PbCaSn2O6 in P4/mmm, No. 123 / PET-MAD-S 1.6 (machine-learned potential) / V/N 13 A^3/atom
Ta2MoGa in Fm-3m, No. 225 / PET-OMat-S (machine-learned potential) / lowest zone-center optical phonon frequency (negative if imaginary) 92.86 1/cm